Formula & Symmetry & Case & Functional & Remark & Result \\
\hline
RuNi6Cu & P4/mmm & - & HSE12 & doubtful: it relaxed to a cell whose proportions differ from the given one's by over 8% & cell volume per atom 12.1 Å³/atom \\
Sn3Ge2 & Cm & - & PET-MAD-S 1.6 (machine-learned potential) & - & cell volume per atom 24.1 Å³/atom \\
IrNiCuAl & P4mm & - & rev-vdW-DF2 & - & electronic density of states near the Fermi level (within about 0.2 eV) 0.677 states/eV per atom; mean Fermi velocity ⟨vF⟩ 3.168 10⁵ m/s \\
KAuCl4 (potassium tetrachloroaurate) & P21/c & - & HSE06@PBE & - & computed VBM–CBM gap 2.73 eV \\
Li5BiO5 & C2/m & - & MACE-MPA-0 (machine-learned potential) & - & formation energy from the elements -1.75 eV atom⁻¹ \\
Na5AgAs2S8 & Pm & +1.5% uniaxial strain along [010] & r2SCAN meta-GGA & doubtful & directional harmonic mean hole mass ⟨1/mh*⟩⁻¹ 3.053 m_0 \\
LuAlB2O6 & R-3 & +2.4% biaxial strain in the (0001) plane, other dimensions held & DFT (PBEsol) & - & E_onset (α = 10 μm⁻¹) 6.025 eV; optical reflectance for 589 nm light 9.730 %; n(589 nm) 1.907; k at 589 nm 0.000; n(193 nm) 2.632; k at 193 nm 0.322 \\
ZrTaNb & P3m1 & -2.4% biaxial strain in the (0001) plane & WC & - & computed VBM–CBM gap 0.00 eV \\
Ti2Al & Cmcm & - & WC & - & electronic density of states near the Fermi level (within about 0.2 eV) 0.944 states/eV per atom \\
Sn3MgO4 & Amm2 & - & DFT-LDA & - & effective mass of electrons 0.30 m_0 \\
In7P5As2 & I-4m2 & - & DFT (PBEsol) & - & computed Eg^dir 0.252 eV \\
Y6MoO12 & R-3 & - & GW (G0W0@HSE06) & - & computed VBM–CBM gap 4.56 eV \\